Computed values

1. rutile GeO2 in P42/mnm, N on O's site next to N on O's site, charge 0, spin 1, about C2h symmetry, nucleus: O with 3 Ge at 1.88 to 1.90 Å, 2.69 Å from the atom with the most spin, mean of 4 alike: PBEsol on HSE06 geometries isotropic ¹⁷O HFCC -0.63 MHz, electron–nuclear dipolar coupling constant T for ¹⁷O (A∥ = A_iso + 2T) -1.80 MHz, ¹⁷O quadrupolar coupling constant CQ 7.45 MHz, net spin within the atom's Voronoi cell 0.020 electrons
2. cubic MgO in Fm3̄m, lithium–boron defect pair (Li_{Mg}–B_{Mg}), charge -1, spin 1/2, about Cs symmetry, nucleus: O with 1 B at 1.58 Å and 5 Mg at 2.08 to 2.36 Å, 1.58 Å from the atom with the most spin: DFT-HSE06 isotropic ¹⁷O HFCC -67.6 MHz, electron–nuclear dipolar coupling constant T for ¹⁷O (A∥ = A_iso + 2T) -5.52 MHz, ¹⁷O quadrupolar coupling constant CQ -4.42 MHz, ηQ 0.07, net spin within the atom's Voronoi cell 0.043 electrons, s-projected spin magnetization within the atom's PAW sphere 0.007 electrons
3. m-ZrO₂, zirconium-site cobalt, charge +2, spin 5/2, about C1 symmetry, nucleus: O with 1 Co at 2.18 Å and 2 Zr at 2.25 to 2.30 Å, 2.18 Å from the atom with the most spin: DFT-HSE06 (remark: a lower, rearranged state exists; the ground state is unsure) isotropic ¹⁷O HFCC -20.1 MHz, electron–nuclear dipolar coupling constant T for ¹⁷O (A∥ = A_iso + 2T) -24.3 MHz, ¹⁷O quadrupolar coupling constant CQ -14.3 MHz, ηQ 0.19, net spin within the atom's Voronoi cell 0.983 electrons, s-projected spin magnetization within the atom's PAW sphere 0.019 electrons
4. sapphire (Al₂O₃), gallium–carbon defect pair (Ga_{Al}–C_{O}), charge -1, spin 1/2, about C1 symmetry, nucleus: O with 3 Al at 1.85 to 1.93 Å and 1 Ga at 1.94 Å, 3.01 Å from the atom with the most spin: r2SCAN on HSE06 geometries (remark: in a test radical the isotropic part was over 25% off the all-electron value) isotropic ¹⁷O HFCC -9.51 MHz, electron–nuclear dipolar coupling constant T for ¹⁷O (A∥ = A_iso + 2T) -2.77 MHz
5. HfO2 in Pca21, Ta on Hf's site, charge 0, spin 1/2, about C1 symmetry, nucleus: O with 1 Ta at 2.13 Å and 3 Hf at 2.13 to 2.23 Å, 2.13 Å from the atom with the most spin: PBEsol on HSE06 geometries (remark: the electron may be partly the host's own) isotropic ¹⁷O HFCC 1.51 MHz, electron–nuclear dipolar coupling constant T for ¹⁷O (A∥ = A_iso + 2T) -4.28 MHz, ¹⁷O quadrupolar coupling constant CQ -1.84 MHz, net spin within the atom's Voronoi cell 0.042 electrons
6. ordered Hf₀.₅Zr₀.₅O₂ in Pc, hafnium-site platinum, polar orthorhombic phase, Hf and Zr in alternate (001) planes, charge -3, spin 1/2, about C1 symmetry, nucleus: O with 1 Pt at 2.00 Å, 2 Zr at 2.04 to 2.44 Å and 1 Hf at 2.20 Å, 2.0 Å from the atom with the most spin, mean of 2 alike: r2SCAN on HSE06 geometries (remark: this charge is never the stable one; in a test radical the isotropic part was over 25% off the all-electron value) isotropic ¹⁷O HFCC -6.29 MHz, electron–nuclear dipolar coupling constant T for ¹⁷O (A∥ = A_iso + 2T) -2.64 MHz